Simulation summary

r2SCAN+rVV10 predicts that a Cd3(BO3)2(111) slab (P-1) has a surface energy per unit area of 0.92 J m-2.